First-principles data

1. (100)-oriented orthorhombic Co2NiSi6 surface (Immm, #71), d_slab = 7.5 Å: DFT-LDA (remark: doubtful: it includes the strain energy of another functional's geometry) surface energy 2.0 J/m²
2. orthorhombic CdHgSTe (Pmm2, #25): DFT (PBE) calculated gap between filled and empty levels 0.000 eV
3. InP, (110)-oriented film, ~8 Å thick, outermost P replaced by Sb: PW91 ionization potential 4.3 eV
4. (11-20)-oriented trigonal MgZnO2 surface (P3m1, #156), d_slab = 9.9 Å: PET-OMat-S (machine-learned potential) surface energy 1.1 J/m²
5. (0001)-oriented hcp Pd surface (P6_3/mmc, #194), d_slab = 11.4 Å: r2SCAN meta-GGA density of states within about 0.2 eV of the Fermi level 2.092 states/eV per atom
6. monoclinic WMoS2Se2 (Cm, #8), 2D form, thickness of 2 layers: vdW-DF (remark: doubtful) ionization potential 5.3 eV
7. (110)-oriented chalcopyrite ZnSnAs2 surface (I-42d, #122), d_slab = 6.2 Å: rSCAN (remark: doubtful: it includes the strain energy of another functional's geometry) surface energy 0.7 J/m²
8. SrRuO3 (Pnma), (001) surface, 11.2 Å film: r2SCAN meta-GGA net moment 0.4 μB per atom